Computed values

CrWGe2Si2 (Amm2) ((100) biaxial strain, ε = +1%) was studied in DFT-PBE (remark: doubtful), where its density of states within about 0.2 eV of the Fermi level equals 0.191 states/eV per atom.

orthorhombic-I HfO2 (Pbca) (+1.6% biaxial strain in the (001) plane, other dimensions held) was studied in DFT-PBEsol, where its calculated smallest direct gap equals 3.910 eV. When unstrained HfO2 (phase not stated) is measured, the smallest direct gap is 5.9 eV.

Within DFT-PBEsol, NbZrCN (P4/mmm) is found to have a lowest optical phonon at the zone centre (negative if imaginary) of 200.7 cm⁻¹.

Within rev-vdW-DF2, ordered Mg0.5Zn0.5O (R-3m) (uniaxial strain ∥ [1-100]: -2.4%, transverse dimensions constant) is found to have an energy relative to the unstrained cell of 5.453 meV/atom and a uniaxial stress, positive in tension of -7.516 GPa.

Within EAM (force field), CuPtWTi (P4mm) (remark: doubtful: it relaxed to a cell whose proportions differ from the given one's by over 8%) is found to have a bulk modulus of 182 GPa.

Within rev-vdW-DF2, ordered ZrS0.5Se1.5 (P3m1) is found to have a calculated band gap of 0.00 eV.

Within Stillinger-Weber (force field), HgCdSTe (Pmm2) ((001) biaxial strain, ε = +2%) is found to have a volume of 29.6 Å³/atom.

monoclinic Ga2O3 ((001) in-plane biaxial strain of +3%, no out-of-plane cell relaxation) was studied in HSE06@PBE, where its calculated band gap equals 3.07 eV. Experimentally, unstrained Ga2O3 (monoclinic, C2/m) has a band gap of 4.9 eV.

Within DFT-PBEsol, Si2As2O (Cmc2_1) (using the Si2P2O cell parameters) is found to have a mean electron mass of 0.30 m_e.

A two-dimensional (2D) nanosheet of GeSe was studied in DFT-PBE, where its lattice constant a equals 3.975 Å, its lattice constant b equals 4.281 Å, its mean distance to the nearest neighbour equals 2.541 Å, its height between the outermost atoms equals 2.600 Å, its shortest distance from Se to its first shell of neighbours equals 2.541 Å and its longest distance from Se to its first shell of neighbours equals 2.662 Å.

Within optB88-vdW, AlGa2B3N6 (Amm2) (remark: doubtful) is found to have a hole mass (harmonic mean over directions) of 0.845 m_e.

Within DFT-PBE, Cd2SeTe (R3m) (-1.5% biaxial strain in the (0001) plane) is found to have an energy relative to the unstrained cell of 3.740 meV/atom and a mean in-plane stress, positive in tension of -1.096 GPa.